DFT results

## LiBeIrCu [F-43m], point defect Be_Ir×, 32-atom cell, from the pure elements
PBEsol results
E_form: 1.0 eV

## Te₂Se [C2], (100)-oriented surface, 10.8 Å film
PBE+D3 results
ionization potential (IP): 4.8 eV

## Ti₂Nb₂CoRu₃ [Fmmm]
PBEsol results
formation energy from the elements: -0.4 eV atom⁻¹

## Li4AlGa3O8 [C2]
MACE-MPA-0 (machine-learned potential) results
formation energy from the elements: -2.3 eV atom⁻¹

## fluorite-type cobalt disilicide, (111)-oriented surface, 12.4 Å film
PBEsol results
average DOS within approximately ±0.2 eV of the Fermi level: 0.532 states/eV per atom

## Ta2WMo3 [Amm2], (010) surface, 4.6 Å film
r2SCAN results
calculated band gap Eg: 0.0 eV

## GaAl₇N₈ [Cm], point defect v_Al× (site 6 of 7), 32-atom cell, from the pure elements
MACE-MPA-0 (machine-learned potential) results
E_form: 8.8 eV

## Zn4S3Se [P3m1], neutral S vacancy (site 2 of 3), 32-atom cell
HSE06@PBE results
calculated maximum gap around the Fermi energy: 2.193 eV
calculated E_gap (HOMO-LUMO): 2.193 eV

## sinoite (disilicon dinitride oxide)
HSE06 results
calculated band gap Eg: 6.4 eV

## hcp gold [P6₃/mmc]
PBEsol results
remark: doubtful
average DOS within approximately ±0.4 eV of the Fermi level: 0.325 states/eV per atom

## Mo₂Se₃Te [P3m1], point defect v_Te×, 24-atom cell
PBE+D3(BJ) results
calculated E_gap (HOMO-LUMO): 0.187 eV

## In₄Ga₄SbAs₃Bi₄ [R3m]
PBEsol results
formation energy from the elements: 0.0 eV atom⁻¹

## TaAsCl [P-6m2], Se substituting for Cl, 1 in 8
LDA results
remark: doubtful: it includes the strain energy of another functional's geometry
substitutional energy: 0.3 eV

## TiSi [Cmmm], Zr substituting for Ti, 25% Zr
LDA results
unit-cell parameter a: 3.648 Å
lattice parameter b: 4.227 Å
cell length c: 3.818 Å
mean distance between the dopant and its 12 nearest neighbours: 2.760 Å
volume change per atom: 6.545 %

## Ge₄TeSe₃ [R3m], point defect v_Te×, 32-atom cell, from the pure elements
PET-OMAD-S (machine-learned potential) results
E_form: 1.6 eV

## YAuCu₄ [F-43m], point defect Au_Cu×, 24-atom cell, from the pure elements
PBE results
E_form: -0.3 eV

## sodium tantalum oxide [R3c]
HSE06@PBE results
calculated band gap Eg: 4.8 eV
measured: NaTaO3 (orthorhombic, Pnma): band gap = 4.1 eV (direct)

## MnPtSeS₃, two-dimensional (2D) nanosheet
PBE results
total magnetic moment per atom: 0.5 μ_B/atom

## rock-salt lead(II) selenide
PBE results
B0: 46 GPa
measured: bulk modulus = 54 GPa (clausthalite)

## rock-salt magnesium selenide, point defect Mgᵢ×, 32-atom cell
PBEsol results
remark: doubtful: the moment doesn't fit the electron count, so bands are partly filled on this k-mesh
calculated maximum gap around the Fermi energy: 1.632 eV
calculated E_gap (HOMO-LUMO): 0.000 eV
measured: undoped MgSe (zinc blende, F-43m): band gap = 4.05 eV (300 K)

## HfNbC₂ [P4/mmm], point defect Nb_Hf×, 32-atom cell, from the pure elements
r2SCAN results
E_form: 0.9 eV

## Ba₂CdAs₂ [Cmc2₁], (100)-oriented surface, 4.6 Å film
WC results
conduction band minimum below the vacuum level: 1.4 eV

## Bi3SbSe2Te4 [Cm], (010) surface, 6.4 Å film
PBE results
ionization potential (IP): 4.2 eV

## CsNaAu2 [P4/mmm]
PBE results
average DOS within approximately ±0.2 eV of the Fermi level: 0.079 states/eV per atom